{"formula": "Cs2Zn5O6", "sg": "F222, #22", "xc": "r²SCAN+rVV10", "crystallographic density D_x [g cm⁻³]": 4.85, "cohesive energy per atom [eV/atom]": 3.55}
{"formula": "Rh2In2Pb", "sg": "P-3m1, #164", "xc": "r2SCAN", "crystallographic density D_x [g cm⁻³]": 10.68, "cohesive energy per atom [eV/atom]": 3.98, "DOS at E_F [per eV per atom]": 0.531}
{"formula": "NdTb2Ni2", "sg": "C2/m", "xc": "r2SCAN", "crystallographic density D_x [g cm⁻³]": 8.28, "energy relative to competing phases [meV atom⁻¹]": 41, "DOS at E_F [per eV per atom]": 0.77}
{"formula": "NaVO2(OH)2", "sg": "Pbcn", "xc": "r2SCAN", "crystallographic density D_x [g cm⁻³]": 2.57, "energy relative to competing phases [meV atom⁻¹]": 64, "cohesive energy per atom [eV/atom]": 4.61}
{"formula": "Ir4Cd2B3", "sg": "Pmm2", "xc": "r²SCAN+rVV10", "crystallographic density D_x [g cm⁻³]": 14.54, "cohesive energy per atom [eV/atom]": 5.99, "DOS at E_F [per eV per atom]": 0.234}
{"formula": "AuSbTe4", "sg": "P2/m, #10", "xc": "r²SCAN+rVV10", "crystallographic density D_x [g cm⁻³]": 7.43, "energy relative to competing phases [meV atom⁻¹]": 40, "cohesive energy per atom [eV/atom]": 2.82, "DOS at E_F [per eV per atom]": 0.28}
{"formula": "YNiIn", "sg": "P-62m, #189", "xc": "BEEF-vdW", "crystallographic density D_x [g cm⁻³]": 7.02, "DOS at E_F [per eV per atom]": 0.88}
{"formula": "dicalcium phosphate", "sg": "P21, #4", "observed": "CaHPO4 (monetite, P-1): density 2.929 g/cm³ (synthetic)", "xc": "PBEsol", "crystallographic density D_x [g cm⁻³]": 3.01}
{"formula": "In2ThBr6", "sg": "C2/c, #15", "xc": "r²SCAN+rVV10", "crystallographic density D_x [g cm⁻³]": 5.49, "energy relative to competing phases [meV atom⁻¹]": -2, "cohesive energy per atom [eV/atom]": 3.71}
{"formula": "Hf2CoGa8", "sg": "P4/mmm, #123", "xc": "BEEF-vdW", "crystallographic density D_x [g cm⁻³]": 8.72, "DOS at E_F [per eV per atom]": 0.36}
{"formula": "hafnium trisulfide", "sg": "P21/m, #11", "observed": "density 5.7 g/cm³", "xc": "r²SCAN+rVV10", "crystallographic density D_x [g cm⁻³]": 5.58, "energy relative to competing phases [meV atom⁻¹]": -39, "cohesive energy per atom [eV/atom]": 5.37}
{"formula": "monoclinic ScOF", "sg": "P21/c", "xc": "r2SCAN", "crystallographic density D_x [g cm⁻³]": 3.87, "energy relative to competing phases [meV atom⁻¹]": -42, "cohesive energy per atom [eV/atom]": 6.66}
{"formula": "Th2RuSnGe2", "sg": "Imm2, #44", "xc": "r²SCAN+rVV10", "crystallographic density D_x [g cm⁻³]": 9.88, "energy relative to competing phases [meV atom⁻¹]": 147, "cohesive energy per atom [eV/atom]": 5.81, "DOS at E_F [per eV per atom]": 0.37}
{"formula": "zinc gallate spinel", "observed": "density 6.17 g/cm³ (spinel, single crystal)", "xc": "r2SCAN", "crystallographic density D_x [g cm⁻³]": 6.18, "energy relative to competing phases [meV atom⁻¹]": -54, "cohesive energy per atom [eV/atom]": 4.66}
{"formula": "GdAlSi", "sg": "P-6m2", "xc": "r2SCAN", "crystallographic density D_x [g cm⁻³]": 5.75, "energy relative to competing phases [meV atom⁻¹]": 14, "cohesive energy per atom [eV/atom]": 4.74, "DOS at E_F [per eV per atom]": 0.17}
{"formula": "ZrFe2Si2", "sg": "I4/mmm", "case": "no spin", "xc": "r2SCAN", "crystallographic density D_x [g cm⁻³]": 6.34, "cohesive energy per atom [eV/atom]": 5.35, "DOS at E_F [per eV per atom]": 0.517}
{"formula": "KNaSiO3", "sg": "P21", "xc": "r2SCAN", "crystallographic density D_x [g cm⁻³]": 2.67, "energy relative to competing phases [meV atom⁻¹]": 15, "cohesive energy per atom [eV/atom]": 5.05}
{"formula": "Na2ErI4F", "sg": "Immm", "xc": "r2SCAN", "crystallographic density D_x [g cm⁻³]": 4.10, "energy relative to competing phases [meV atom⁻¹]": 78}
{"formula": "Rb6B16N16Te3", "sg": "P312, #149", "xc": "r2SCAN", "crystallographic density D_x [g cm⁻³]": 2.63, "energy relative to competing phases [meV atom⁻¹]": 37, "cohesive energy per atom [eV/atom]": 5.86}
{"formula": "Be4AsTe2I", "sg": "I-4", "xc": "r²SCAN+rVV10", "crystallographic density D_x [g cm⁻³]": 4.75, "energy relative to competing phases [meV atom⁻¹]": 49, "cohesive energy per atom [eV/atom]": 3.49}
{"formula": "lithium antimonate", "sg": "R-3, #148", "xc": "r2SCAN", "crystallographic density D_x [g cm⁻³]": 5.19, "energy relative to competing phases [meV atom⁻¹]": 30, "cohesive energy per atom [eV/atom]": 4.35}
{"formula": "YInF6", "sg": "P21/m, #11", "xc": "r²SCAN+rVV10", "crystallographic density D_x [g cm⁻³]": 5.70, "energy relative to competing phases [meV atom⁻¹]": 8, "cohesive energy per atom [eV/atom]": 5.22}
{"formula": "Heusler YPd2Sn", "xc": "r2SCAN", "crystallographic density D_x [g cm⁻³]": 9.07, "energy relative to competing phases [meV atom⁻¹]": 27, "cohesive energy per atom [eV/atom]": 4.78, "DOS at E_F [per eV per atom]": 0.46}
{"formula": "CsBa2Au3", "sg": "Cmcm, #63", "xc": "PBE", "crystallographic density D_x [g cm⁻³]": 7.47, "cohesive energy per atom [eV/atom]": 2.87, "DOS at E_F [per eV per atom]": 0.58}
{"formula": "hexagonal boron nitride", "observed": "density 2.27 g/cm³ (h-BN)", "xc": "r²SCAN+D4", "crystallographic density D_x [g cm⁻³]": 2.31, "energy relative to competing phases [meV atom⁻¹]": -1248}
{"formula": "Hg2PtCl7", "sg": "P-1, #2", "xc": "r²SCAN+rVV10", "crystallographic density D_x [g cm⁻³]": 5.54, "energy relative to competing phases [meV atom⁻¹]": 23, "cohesive energy per atom [eV/atom]": 2.42}
{"formula": "TlLaTeSe", "sg": "P3m1, #156", "xc": "r²SCAN+rVV10", "crystallographic density D_x [g cm⁻³]": 6.55, "energy relative to competing phases [meV atom⁻¹]": 70, "cohesive energy per atom [eV/atom]": 4.39}
{"formula": "RhPt5Sn2", "sg": "I4mm, #107", "xc": "r2SCAN", "crystallographic density D_x [g cm⁻³]": 16.99, "energy relative to competing phases [meV atom⁻¹]": -4, "cohesive energy per atom [eV/atom]": 5.44, "DOS at E_F [per eV per atom]": 0.48}
{"formula": "LiAlSiO4", "sg": "Imma, #74", "observed": "LiAlSiO4 (eucryptite): density 2.67 g/cm³ (specific gravity)", "xc": "r2SCAN", "crystallographic density D_x [g cm⁻³]": 3.49, "energy relative to competing phases [meV atom⁻¹]": 103, "cohesive energy per atom [eV/atom]": 5.97}
{"formula": "ZnIn2O2Cl4", "sg": "C2/m, #12", "xc": "vdW-DF-cx", "crystallographic density D_x [g cm⁻³]": 4.36, "energy relative to competing phases [meV atom⁻¹]": 13}
{"formula": "ZrPd", "sg": "P4/nmm", "xc": "r2SCAN", "crystallographic density D_x [g cm⁻³]": 8.78, "energy relative to competing phases [meV atom⁻¹]": 69, "cohesive energy per atom [eV/atom]": 5.51, "DOS at E_F [per eV per atom]": 0.67}
{"formula": "BaLaCu2O6", "sg": "P4/mmm, #123", "xc": "r2SCAN", "crystallographic density D_x [g cm⁻³]": 7.05, "cohesive energy per atom [eV/atom]": 4.98, "DOS at E_F [per eV per atom]": 0.256}